DFT results

We ran HSE06 on the Y3Ag8 (001) surface (#12) (film thickness 10.9 Å) and found that its work function is 3.90 eV.
When Pd incorporated on the Cu sublattice in Pt2CuS4 (#10) (sublattice concentration 1/4) is calculated with PBEsol, the calculated gap between filled and empty levels is 0.000 eV.
When the (010) surface of Sr2AlGeP (P21/m) (4.2 Å film) is calculated with HISS, the calculated band gap is 0.83 eV.
When Y2Sc6Sb7As (#44) is calculated with r2SCAN, the density is 5.486 g/cm³, the mean distance to the nearest neighbour is 2.904 Å, the lattice constant a is 8.377 Å, the lattice constant b is 11.87 Å, the lattice constant c is 8.371 Å and the mean distance from Sb to its 6 nearest neighbours is 2.976 Å.
We ran HSE06 on In7P4As2Sb (#8) and found that its calculated gap between filled and empty levels is 0.051 eV.
When As substituting for Li in ferroelectric LiNbO3 (R3c) (1 in 8) is calculated with PBEsol (remark: doubtful), the net spin moment of the cell is 0.150 μB and the largest spin moment on one atom is 0.024 μB.
We ran HSE06 on Ga2Al5N7 (Imm2) and found that its calculated widest gap near the Fermi level is 4.355 eV and its calculated gap between filled and empty levels is 4.355 eV.
When Cs2PdH4 (#136) is calculated with PBEsol, the formation energy is -0.32 eV per atom.
We ran r2SCAN+SOC on antiperovskite Ca3TlN and found that its density of states within about 0.4 eV of the Fermi level is 0.594 states/eV per atom.
We ran PBEsol on Li incorporated on the Mg sublattice (next to 8 Mg and 6 Zn) in Mg4Zn3 (#148) (sublattice concentration 1/16) and found that its substitution energy is -0.45 eV.
We ran r2SCAN+SOC on the Zr3Ta2C5 (100) surface (#12) (film thickness 4.7 Å) and found that its work function is 4.79 eV.
We ran r2SCAN+D3(BJ) on the LiCdPSe4 (100) surface (#82) (film thickness 12.4 Å) and found that its calculated smallest direct gap is 2.282 eV.
We ran HSE06 on Rh2Pd13 (#2) and found that its net magnetic moment is 0.59 μB per atom.
When In2GaTe3 (#139) is calculated with LDA, the density of states within about 0.2 eV of the Fermi level is 0.454 states/eV per atom.
When ZrSi2 (#15) is calculated with LDA, the density of states within about 0.4 eV of the Fermi level is 0.270 states/eV per atom.
We ran PBEsol on the Mg2CuAs2O8 (001) surface (#2) (film thickness 12.4 Å) and found that its largest spin moment on one atom is 0.618 μB.
When neutral H at an interstitial site in Zn4Se3Te (#25) (simulation box of 32 atoms) is calculated with r2SCAN+D3(BJ), the largest shift of a host atom is 0.319 Å.
We ran PBEsol on a thin film exposing the (10-10) face of Pd2AuCuSn4 (~11 Å thick, outermost Sn replaced by Sb) and found that its work function is 4.66 eV.
When In incorporated on the Zn sublattice (next to 1 Pd and 9 Zn) in LaPdZn11 (#2) (sublattice concentration 1/22) is calculated with HISS, the density of states within about 0.4 eV of the Fermi level is 0.256 states/eV per atom.
We ran HSE06 on Sn incorporated on the Sb sublattice in MgPd2Sb (#225) (sublattice concentration 1/8) and found that its density of states within about 0.4 eV of the Fermi level is 0.261 states/eV per atom.
We ran r2SCAN+D4 on Li incorporated on the Zn sublattice (site 4 of 4) in Mg4Zn4S7Se (#156) (sublattice concentration 1/12) and found that its calculated widest gap near the Fermi level is 2.868 eV and its calculated gap between filled and empty levels is 0.000 eV.
We ran rVV10 on a neutral vacant Te site (site 1 of 4) in TiMo2Se2Te4 (#156) (36 atoms per supercell, pure elements as reference) and found that its formation energy is 2.50 eV.
When a neutral vacant Pd site in Ba2Pd6BAs (#12) (simulation box of 30 atoms) is calculated with LDA, the density of states within about 0.4 eV of the Fermi level is 0.493 states/eV per atom.
We ran HSE06 on the Mg2ZrRh (100) surface (#139) (film thickness 10.7 Å) (remark: doubtful: it includes the strain energy of another functional's geometry) and found that its surface energy is 1.30 J/m².